Calculated properties

## BiSr4As in Cmcm, No. 63
PET-OMAD-S (machine-learned potential) results
volume per atom: 34.8 Å^3/atom

## B2CSe in I-42d
PET-OMat-S (machine-learned potential) results
incompressibility: 201 GPa

## HgMgS2 in P-4m2, No. 115
r2SCAN meta-GGA results
lowest q = 0 optical phonon frequency ν_opt (minus sign if imaginary): 51.74 cm^-1
mean phonon thermal conductivity κph at a temperature of 300 K: 2.796 W/mK
κL (⊥ c, 300 K): 3.436 W/mK
phonon thermal conductivity along the c-axis at 300 K: 1.515 W/mK
orientation-averaged phonon thermal conductivity at 300 K for isotopically pure material: 2.837 W/mK

## Sc4P3Se in Pm-3m
DFT (PBEsol) results
remark: without LO-TO splitting
highest optical phonon frequency at Γ: 321 cm^-1

## Cd4SeS2Te in Cm, No. 8
r2SCAN+D3(BJ)-ATM results
theoretical bandgap: 0.76 eV

## Pt2Mo2Ti3Hf in I4mm, No. 107
DFT (PBEsol) results
ΔEf: -0.61 eV per atom

## HfZrSnS6 in R3, at 1 GPa
rVV10 results
volume per atom: 22.7 Å^3/atom

## ZnO in F-43m, +2.4% uniaxial strain along [001]
QSGW results
theoretical Eg (direct): 3.799 eV
expt.: unstrained ZnO (zinc blende, F-43m): band gap = 3.27 eV

## AlGaB2N4 in R3m, No. 160, at 9 GPa
r2SCAN meta-GGA results
theoretical bandgap: 3.19 eV

## SnSiC in P-3m1, -1.5% uniaxial strain along [1-100]
SevenNet-0 (machine-learned potential) results
volume per atom: 20.2 Å^3/atom

## Sc2TeSe3 in P1
r2SCANh results
theoretical bandgap: 0.80 eV

## HfSi5C6 in R3, No. 146
MS1 results
theoretical bandgap: 1.74 eV

## BaAu2Ga in R-3m
SevenNet-l3i5 (machine-learned potential) results
incompressibility: 52 GPa

## Pb4Cd2S3Se3 in C2/m
rVV10 results
remark: doubtful: it includes the strain energy of another functional's geometry
ΔEf: -0.59 eV per atom

## CuRbSeTe2 in C2/c, No. 15
r2SCAN+D4+SOC results
remark: doubtful: it includes the strain energy of another functional's geometry
ΔEf: -0.42 eV per atom

## Sc3Co6CdIn2 in C2/m
PBEsol+DMFT results
maximum dynamically screened moment of a d shell in the paramagnetic state: 0.203 Bohr magnetons
largest instantaneous d-electron local moment: 1.396 Bohr magnetons
mass enhancement m*/m: 1.507